r2SCAN predicts that Ge$_7$C [#156] (remark: doubtful: it includes the strain energy of another functional's geometry) has an energy of formation of 0.3 eV per atom.

WC gives bcc Fe a net moment of 2.2 μB per atom. As measured, it has a saturation moment per atom of 2.22 μB (from saturation magnetisation).

PBEsol gives Ge3Si3N8 [Pm] (-3% uniaxial strain along [001]) a longest distance from N to its first shell of neighbours of 1.843 Å and a mean transverse strain of 0.870 %.

MS2 predicts that La$_2$O$_2$Te [#139] has a theoretical smallest direct gap of 2.418 eV.

optB88-vdW predicts that MoTi [#65] has a bulk modulus of 179 GPa.

PBEsol gives ordered AlAs$_{0.5}$Sb$_{0.5}$ [#21] a mean electron mass of 0.21 electron masses.

PET-OMat-S (machine-learned potential) gives AlB$_2$P$_3$ [#38] (remark: doubtful: it includes the strain energy of another functional's geometry) an energy of formation of 0.3 eV per atom.

PET-OMat-S (machine-learned potential) gives B2 ZrCu (ε_[110] = +1%, uniaxial) an energy relative to the unstrained cell of 0.354 meV/atom and a uniaxial stress, positive in tension of 0.637 GPa.